DFT results

Crystal & Space group & Functional & Formation energy from the elements [eV atom⁻¹] \\
\hline
BaNpCl6 (barium neptunium chloride) & No. 148 & r2SCAN+rVV10 & -2.47 \\
NdGdH2Cl4 & P-6m2 & r2SCAN+rVV10 & -2.09 \\
TiTaFeRu intermetallic & No. 99 & r²SCAN & -0.40 \\
Er2Rh3Ge5 (erbium rhodium germanide) & No. 15 & r²SCAN & -0.81 \\
K3UV2Se6 (potassium uranium vanadium selenide) & No. 12 & r2SCAN+rVV10 & -1.40 \\
Rb2CeCl4F2 & No. 12 & r2SCAN+rVV10 & -2.80 \\
V2CrIrN (vanadium chromium iridium nitride) & No. 123 & r²SCAN & -0.68 \\
Co25Si9 (cobalt silicide) & No. 147 & r²SCAN & -0.22 \\
Tl2CuMnBr5 (thallium copper manganese bromide) & No. 36 & r2SCAN+U+rVV10 & -0.91 \\
Y6RhSe3S2 & No. 12 & r²SCAN & -1.92 \\
Ti5Mn4Sn intermetallic & No. 123 & r²SCAN & -0.13 \\
Cs2SiSeS2 & No. 12 & r2SCAN+rVV10 & -1.30 \\
La8AuGa2 intermetallic & No. 12 & r²SCAN & -0.41 \\
K3NaHg2F9 (potassium sodium mercury fluoride) & No. 164 & r²SCAN & -2.27 \\
Hf2Ir3In2 intermetallic & No. 166 & r²SCAN & -0.77 \\
Na2Nb3Cl9 & C2/m & r²SCAN & -1.70 \\